According to HSE06, Rh2Ni2MgIn3 (space group #69) has a near-Fermi-level density of states (DOS, window half-width ≈ 0.4 eV) of 0.364 states/eV per atom, a largest normal-mode wavenumber at the simulation cell's Brillouin-zone center of 287.4 1/cm and an alloy formation enthalpy from the P4/mmm parent compounds RhNiMg2 and RhNiIn2 of -48.97 meV atom⁻¹.
At the optB88-vdW level, ordered BaHf0.5Zr0.5Au2Ga2 (space group #44) shows a near-Fermi-level density of states (DOS, window half-width ≈ 0.4 eV) of 0.459 states/eV per atom.
At the HSE06 level, Ag3Cu2 (space group C2/m) shows a near-Fermi-level density of states (DOS, window half-width ≈ 0.4 eV) of 0.227 states/eV per atom and a largest normal-mode wavenumber at the simulation cell's Brillouin-zone center of 170.5 1/cm.
According to HSE06, Hf2Sn (space group #69) has a near-Fermi-level density of states (DOS, window half-width ≈ 0.4 eV) of 0.391 states/eV per atom and a largest normal-mode wavenumber at the simulation cell's Brillouin-zone center of 182.1 1/cm.
According to rVV10, NbReMo2Se8 (space group Pmm2) (+3% biaxial strain in the (010) plane) has a near-Fermi-level density of states (DOS, window half-width ≈ 0.4 eV) of 0.470 states/eV per atom, a strain energy per atom of 19.85 meV atom⁻¹ and a mean in-plane stress (negative in compression) of 4.826 GPa.
At the HSE06 level, YPdAuAg (space group #22) shows a near-Fermi-level density of states (DOS, window half-width ≈ 0.4 eV) of 0.365 states/eV per atom.
At the r²SCAN level, V2Ag5Au3 (space group #38) (remark: doubtful: the cells may be in different spin or electronic states, so their differences needn't come from the stated change) shows a near-Fermi-level density of states (DOS, window half-width ≈ 0.4 eV) of 0.464 states/eV per atom and a largest normal-mode wavenumber at the simulation cell's Brillouin-zone center of 219.1 1/cm.
According to SCAN+rVV10, In2Ge2ScGaTe6 (space group #5) has a near-Fermi-level density of states (DOS, window half-width ≈ 0.4 eV) of 0.297 states/eV per atom.